* amorphous ternary oxide containing indium and gallium in a mole ratio of 3 to 1, O atom (bonded to 3 In and 1 Ga; 3.93 Å from the defect) at an O vacancy holding one H (charge +1; as H on metal; the missing O was bonded to 3 In and 1 Ga; nearest metals In at 2.0 Å, In at 2.1 Å, Ga at 2.1 Å, In at 2.7 Å and Ga at 3.7 Å): LAK on r2SCAN geometries (remark: such values missed their lab check; a learned potential made the glass) electric quadrupole coupling constant C_Q of the O-17 nucleus -2.17 MHz
* C on N's site near the interface of Si3N4 on the polar faces of GaN, 6.0 Å into the GaN from interface 2, the N face, (000-1), of GaN against Si3N4: r2SCAN (remark: one site in one model; shallow levels aren't counted) charge state stable throughout the band gap of GaN -1 e
* amorphous ternary oxide containing gallium and zinc in a mole ratio of 1 to 1, O atom (bonded to 1 Ga and 2 Zn; 3.67 Å from the defect) at an O vacancy (charge +2; the missing O was bonded to 4 Zn; nearest metals Zn at 1.8 Å, Zn at 2.1 Å, Zn at 2.4 Å, Zn at 2.5 Å and Ga at 3.0 Å): HSE06 on r2SCAN geometries (remark: such values missed their lab check; a learned potential made the glass) electric quadrupole coupling constant C_Q of the O-17 nucleus 3.78 MHz
* a regular O atom near the interface of nitrided SiO2 on the polar faces of 4H-SiC, 1.5 Å into the amorphous SiO2 from interface 2, the C face, (000-1), of 4H-SiC against nitrided SiO2, total charge +1, reaction: H in a bond of the channel → H on the interface's O: r2SCAN (remark: one path at one site in one model; not checked against measurements) ΔE‡ (forward) 0.55 eV, reverse barrier 1.63 eV, total-energy change from initial to final state -1.07 eV
* unsupported 8-cation-layer Hf0.5Zr0.5O2 (110) slab cleaved from the monoclinic P21/c phase, Hf and Zr in alternate planes, with 3 HF taken up on each face per 38 Å² cell: r2SCAN+rVV10 (remark: not checked against measurements) tensile surface stress along the 5.27 Å in-plane lattice vector (compression negative) 0.67 N/m, in-plane surface stress normal to the 5.27 Å lattice vector (positive = tensile) -0.03 N/m, unsigned shear surface stress along the cell's 5.27 Å side 0.22 N/m
* bare Rh(111), ordered monolayer of the sulfonic acid C18H38O3S (R-SO3H → RSO3* + ½ H2, R = octadecyl), 3.22 molecules per nm², 1 per cell: optB88-vdW on rev-vdW-DF2 geometries (remark: not checked against measurements) reaction energy per molecule relative to the uncoated surface and gas-phase molecules (negative = favorable) -3.23 eV
* Si, (F_i–Ge_Si) defect complex, net spin 1 μB at charge 0 and 0 μB at charge -1, in a metastable form at charge 0: DD-r2SCAN (remark: one charge is never the lowest (negative U); the pair isn't bound at some charges; such barriers missed their lab check, and real ones can be far lower) classical barrier to electron trapping by the defect in charge state 0, from configuration-coordinate curves 1.49 eV
* NbN in P-6m2, interstitial gold (Au_i) diffusion: optB86b-vdW on r2SCAN geometries (remark: not checked against measurements) migration barrier within the (001) plane 2.33 eV, barrier to long-range 3D migration 3.29 eV, dissolution energy of Au at the rate-limiting saddle point (reference: bulk gold) 15.20 eV, energy of the true interstitial relative to the lowest-energy configuration, in which it occupies a host site 1.36 eV, direct interstitial hopping barrier (no intermediate substitutional configuration) 1.93 eV